Calculated properties

compound, symmetry, case, method, remark, defect formation energy [eV]
SrNi2TeO6, R3, "neutral Cu interstitial, 40-atom cell, from the pure elements", DFT-HSE06, doubtful: it includes the strain energy of another functional's geometry, 2.59
SnCaBa2Te4, P2/m, "neutral V(Sn), pure-element reservoirs, 32-atom supercell", DFT-PBEsol, -, 2.50
Hf2CN, R3m, "neutral V(C), pure-element reservoirs, 28-atom supercell", r2SCAN+SOC, doubtful: it includes the strain energy of another functional's geometry, 2.45
AlIn6P5Sb2, R3m, "neutral V(Sb) (next to 1 Al and 3 In), pure-element reservoirs, 42-atom supercell", MACE-MPA-0 (machine-learned potential), -, 0.98
RuSbP, Pmn21, "neutral V(Sb), pure-element reservoirs, 24-atom supercell", DFT-HSE06, doubtful: it includes the strain energy of another functional's geometry, 2.65
Ni3Rb2S4, Fmmm, "neutral S(Ni) (site 2 of 2), pure-element reservoirs, 36-atom supercell", MACE-MPA-0+D3(BJ) (machine-learned potential), -, 1.51
BiLa4As2Te, P2/m, "neutral V(Bi), pure-element reservoirs, 32-atom supercell", PET-OMAD-S (machine-learned potential), -, 1.72
La3Ni8Sn, Cm, "neutral Sn-on-Ni antisite (site 3 of 4), 36-atom cell, from the pure elements", DFT (LDA), doubtful: it includes the strain energy of another functional's geometry, -0.04